## (110) zinc-blende indium monobismuthide surface, 19.4 Å film
PW91 results
work function: 3.97 eV

## (001) Ta₃Ge₅Si surface (space group C2), 13.4 Å film
DFT-PBEsol results
work function: 4.43 eV

## (100) La₂Ni₂In surface (space group P4/mbm), 7.5 Å film
DFT-r2SCAN results
work function: 2.57 eV

## (112̄0) CuGa₂SiN₄ surface (space group P6̄m2), 8.0 Å film
DFT-PBEsol results
work function: 5.07 eV

## (110) B2 CoFe surface, 12.1 Å film
DFT-PBE results
work function: 4.85 eV

## Hf₂Au, (110) slab, about 9 Å thick, with Zn for the outermost Au
DFT-r2SCAN results
work function: 4.14 eV

## (010) ordered W₀.₇₅Mo₀.₂₅Si₂ surface (space group Cmmm), 7.9 Å film
DFT-r2SCAN results
work function: 4.56 eV

## (010) HfWO₄ surface (space group Cmmm), 14.0 Å film
DFT (LDA) results
work function: 3.92 eV

## Hf2Zr2CN3 (space group R3m), (11-20) surface, 6.4 Å film
DFT-r2SCAN results
work function: 3.14 eV

## PbSiAsSb (space group R3m), 2D slab, 2 layers
DFT (LDA) results
remark: doubtful
work function: 4.77 eV

## (111) AuSn₂ surface (space group Fm3̄m), 3.9 Å film
DFT (LDA) results
work function: 4.43 eV

## (111) fcc gold surface, 18.8 Å film
DFT-PBEsol results
work function: 5.37 eV
experiment: work function = 5.31 eV (fcc, (111) face)

## (001) HfPdSi surface (space group Pnma), 11.3 Å film
DFT-PBEsol results
work function: 3.96 eV

## (001) Ni₃Bi₄ surface (space group C2/m), 16.3 Å film
r²SCAN+rVV10 results
work function: 4.26 eV

## W2C (space group Pbcn), (001) surface, 10.4 Å film
r²SCAN+SOC results
work function: 3.97 eV
experiment: W2C (phase not stated): work function = 3.8 eV

## TaSnS4 (space group P2/m), sheet, 3 layers
PBE+D3(BJ) results
work function: 5.54 eV